{"compound": "SrIrCuO5", "space_group": "C2/c", "system": "neutral O vacancy (site 2 of 3), 32-atom cell", "method": "BEEF-vdW", "near-Fermi-level density of states (DOS, window half-width ≈ 0.4 eV) [states/eV per atom]": 0.655, "spin polarisation in the vicinity of the Fermi level [%]": 1.43, "total magnetic moment per cell [μB]": 3.666, "highest spin moment of any atom [μB]": 0.592}
{"compound": "AgAl₃Mn₂", "space_group": "P4/mmm", "system": "neutral Al-on-Mn antisite (Al_Mn), 24-atom host supercell", "method": "DFT (LDA)", "near-Fermi-level density of states (DOS, window half-width ≈ 0.4 eV) [states/eV per atom]": 0.478, "spin polarisation in the vicinity of the Fermi level [%]": -20.19, "total magnetic moment per cell [μB]": 16.65, "highest spin moment of any atom [μB]": 2.626}
{"compound": "Sc4Pd2AuGa", "space_group": "R-3m", "method": "DFT-PBEsol", "near-Fermi-level density of states (DOS, window half-width ≈ 0.4 eV) [states/eV per atom]": 0.747}
{"compound": "Au₂NiSc₃", "space_group": "P-3m1", "method": "BLYP", "near-Fermi-level density of states (DOS, window half-width ≈ 0.4 eV) [states/eV per atom]": 0.840}
{"compound": "Al₄Cu₄HfPd₄Ti₂Zr", "space_group": "I-42m", "method": "AM05", "near-Fermi-level density of states (DOS, window half-width ≈ 0.4 eV) [states/eV per atom]": 0.447, "excess enthalpy over a mechanical mixture of P-4m2 HfTiPd₂Cu₂Al₂ and P-4m2 ZrTiPd₂Cu₂Al₂ [meV per atom]": 0.018}
{"compound": "Ca₃LaPd₄", "space_group": "P4/mmm", "system": "Sr at the La position (Sr_La), 1 of 4 replaced", "method": "DFT-PBEsol", "near-Fermi-level density of states (DOS, window half-width ≈ 0.4 eV) [states/eV per atom]": 0.356}
{"compound": "PtRh₂Sc", "space_group": "P4/mmm", "method": "DFT-HSE06", "near-Fermi-level density of states (DOS, window half-width ≈ 0.4 eV) [states/eV per atom]": 0.587}
{"compound": "EuPt₂Si₂", "space_group": "Fmmm", "system": "neutral Eu-on-Pt antisite (Eu_Pt), 30-atom host supercell", "method": "HISS", "near-Fermi-level density of states (DOS, window half-width ≈ 0.4 eV) [states/eV per atom]": 0.340, "spin polarisation in the vicinity of the Fermi level [%]": 0.93, "total magnetic moment per cell [μB]": 7.11, "highest spin moment of any atom [μB]": 6.927}
{"compound": "Br₂Pd", "space_group": "P4₂/mnm", "system": "Se at the Br position (Se_Br), dopant: Se, 12.5%", "method": "TM", "near-Fermi-level density of states (DOS, window half-width ≈ 0.4 eV) [states/eV per atom]": 0.569}
{"compound": "L12 Au₃Cu", "system": "Ga at the Cu position (Ga_Cu), dopant: Ga, 12.5%", "method": "BLYP", "near-Fermi-level density of states (DOS, window half-width ≈ 0.4 eV) [states/eV per atom]": 0.297}
{"compound": "Cu₄La₃O₂P₄", "space_group": "I4/mmm", "method": "DFT-PBEsol", "remark": "doubtful", "near-Fermi-level density of states (DOS, window half-width ≈ 0.4 eV) [states/eV per atom]": 0.242}
{"compound": "Heusler NbNi₂Sn", "method": "HISS", "near-Fermi-level density of states (DOS, window half-width ≈ 0.4 eV) [states/eV per atom]": 0.338}
{"compound": "TiAgCuAl9", "space_group": "P4mm", "system": "neutral Al vacancy (next to 8 Al, 2 Cu and 2 Ti), 24-atom cell", "method": "r²SCAN+SOC", "near-Fermi-level density of states (DOS, window half-width ≈ 0.4 eV) [states/eV per atom]": 0.446}
{"compound": "Si₁₆V₉Zn₂", "space_group": "P1", "system": "near configuration", "method": "DFT-PBEsol", "near-Fermi-level density of states (DOS, window half-width ≈ 0.4 eV) [states/eV per atom]": 0.469}
{"compound": "Se₈SnTaTi₂", "space_group": "P3m1", "method": "MS-B86bl", "near-Fermi-level density of states (DOS, window half-width ≈ 0.4 eV) [states/eV per atom]": 0.320}
{"compound": "C₂CuSbSc₄", "space_group": "P-6m2", "system": "neutral Sc vacancy (V_Sc) (site 2 of 2), 32-atom host supercell", "method": "DFT-PBEsol", "near-Fermi-level density of states (DOS, window half-width ≈ 0.4 eV) [states/eV per atom]": 0.382}
{"compound": "Al₆CuRu₃", "space_group": "Amm2", "system": "neutral Al vacancy (V_Al) (site 2 of 6), 30-atom host supercell", "method": "DFT-PBEsol", "near-Fermi-level density of states (DOS, window half-width ≈ 0.4 eV) [states/eV per atom]": 0.366}
{"compound": "BaCd₄Pt₂", "space_group": "P4₂/mnm", "method": "TM", "near-Fermi-level density of states (DOS, window half-width ≈ 0.4 eV) [states/eV per atom]": 0.377}
{"compound": "AsIn₂La₅", "space_group": "I4/mcm", "method": "DFT (LDA)", "near-Fermi-level density of states (DOS, window half-width ≈ 0.4 eV) [states/eV per atom]": 0.979}
{"compound": "AsC₂SbSc₄", "space_group": "Amm2", "method": "vdW-DF-cx", "near-Fermi-level density of states (DOS, window half-width ≈ 0.4 eV) [states/eV per atom]": 0.294}
{"compound": "Al₄IrPt₃Y₂", "space_group": "P-4m2", "system": "Ga at the Al position (Ga_Al) (site 1 of 3), 1 of 16 replaced", "method": "DFT-r2SCAN", "near-Fermi-level density of states (DOS, window half-width ≈ 0.4 eV) [states/eV per atom]": 0.507}
{"compound": "Mg₉Si₅", "space_group": "P6₃/m", "system": "Au at the Si position (Au_Si) (site 3 of 3), 1 of 10 replaced", "method": "DFT (LDA)", "near-Fermi-level density of states (DOS, window half-width ≈ 0.4 eV) [states/eV per atom]": 0.251}
{"compound": "HfSb₂", "space_group": "P4/nmm", "system": "Zr at the Hf position (Zr_Hf), 1 of 8 replaced", "method": "DFT-HSE06", "near-Fermi-level density of states (DOS, window half-width ≈ 0.4 eV) [states/eV per atom]": 0.280}
{"compound": "CoCuNiS₄", "space_group": "Imma", "method": "DFT-HSE06", "near-Fermi-level density of states (DOS, window half-width ≈ 0.4 eV) [states/eV per atom]": 0.131}